WPd2Pt6 (Immm, no. 71) | mBEEF (remark: doubtful: it includes the strain energy of another functional's geometry) | excess enthalpy over a mechanical mixture of I4/mmm WPt8 and I4/mmm WPd8 -11.89 meV atom⁻¹
V7Ir (I4/mmm), Mo substituting for V (site 2 of 3), 1 in 28 | HISS | average DOS within approximately ±0.4 eV of the Fermi level 0.696 states/eV per atom
Ag4Al5(1 0 0) surface (P-1, no. 2), 16.1 Å thick | DFT-PBEsol | calculated E_gap 0.0 eV
Ti5CuAl4(1 0 1) surface (P4/mmm, no. 123), 5.5 Å thick | DFT (LDA) (remark: doubtful: it includes the strain energy of another functional's geometry) | surface energy 2.5 J/m²